NbAl3 (Pm-3m); r2SCAN+rVV10; enthalpy of formation: -0.31 eV atom⁻¹; vs experiment: NbAl3 (I4/mmm): formation enthalpy = -28.4 kcal/mol (298 K)
Ag2GaBS4 (I-4); r2SCAN; enthalpy of formation: -0.48 eV atom⁻¹
AlCo$_3$O$_6$ (R3); r2SCAN+U; enthalpy of formation: -1.72 eV atom⁻¹
Sc$_2$AsS (R$\bar{3}$m); r2SCAN; enthalpy of formation: -1.87 eV atom⁻¹
Ti$_3$PO$_2$ (P$\bar{3}$m1); r2SCAN; enthalpy of formation: -1.97 eV atom⁻¹
CoYSb$_2$ (P4/nmm); r2SCAN; enthalpy of formation: -0.64 eV atom⁻¹
Nd$_3$CsSe$_4$ (P6$_3$/mmc); r2SCAN+rVV10; enthalpy of formation: -2.08 eV atom⁻¹
ZnCaO$_2$ (Pnma); r2SCAN; enthalpy of formation: -2.39 eV atom⁻¹
Th$_2$Sb$_3$Se (P4mm); r2SCAN; enthalpy of formation: -1.21 eV atom⁻¹
SnIn$_2$ZnP$_4$ (I$\bar{4}$2m); r2SCAN; enthalpy of formation: -0.32 eV atom⁻¹
Li2BaI4 (Cccm); r2SCAN; enthalpy of formation: -1.67 eV atom⁻¹
Cd$_2$Na$_3$Cl$_7$ (Cmc2$_1$); r2SCAN; enthalpy of formation: -1.72 eV atom⁻¹
InZr$_3$N (Pm$\bar{3}$m); r2SCAN; enthalpy of formation: -0.96 eV atom⁻¹
Ni$_3$YSi$_2$ (P6/mmm); r2SCAN; enthalpy of formation: -0.72 eV atom⁻¹
Ti$_2$Mn$_3$Li$_3$O$_{10}$ (P$\bar{1}$); r2SCAN+U; enthalpy of formation: -2.50 eV atom⁻¹
Bi$_2$GeO$_5$ (Cmc2$_1$); r2SCAN+rVV10; enthalpy of formation: -1.59 eV atom⁻¹
Zr$_2$PbO$_2$ (I4/mmm); HSE06; enthalpy of formation: -2.16 eV atom⁻¹
Ga$_2$SiTe (Pna2$_1$); HSE06; enthalpy of formation: -0.20 eV atom⁻¹
Sn$_2$BeMgP$_4$ (I$\bar{4}$); r2SCANh; enthalpy of formation: -0.34 eV atom⁻¹
TiMgLi$_2$O$_4$ (I$\bar{4}$m2); HSE06; enthalpy of formation: -2.74 eV atom⁻¹
SnInAgS$_4$ (Imma); r2SCAN; enthalpy of formation: -0.56 eV atom⁻¹
Nb$_5$C$_4$ (C2/m); r2SCAN; enthalpy of formation: -0.67 eV atom⁻¹
AlN (Fm-3m); r2SCAN; enthalpy of formation: -1.46 eV atom⁻¹; vs experiment: AlN (P63mc): formation enthalpy = -1.648 eV/atom (298.15 K)
Sc3SeS2 (Immm); PBEsol; enthalpy of formation: -1.89 eV atom⁻¹
CuPdO2 (Pmna); r2SCAN; enthalpy of formation: -0.71 eV atom⁻¹
YGeH (Cmcm); r2SCAN; enthalpy of formation: -0.81 eV atom⁻¹
MoTa$_2$B$_2$ (P4/mbm); r2SCAN; enthalpy of formation: -0.77 eV atom⁻¹
Ba3Ag8 (C2/m); r2SCAN; enthalpy of formation: -0.22 eV atom⁻¹
AlNi$_6$Sc$_{12}$ (Im$\bar{3}$); r2SCAN; enthalpy of formation: -0.35 eV atom⁻¹
TlCu2Se3 (Cc); HSE06; enthalpy of formation: -0.25 eV atom⁻¹
Rb$_2$MnO$_4$ (rubidium manganate) (Pnma); r2SCAN+U; enthalpy of formation: -1.69 eV atom⁻¹
NiMgP$_4$O$_{12}$ (C2/c); r2SCAN+U; enthalpy of formation: -2.46 eV atom⁻¹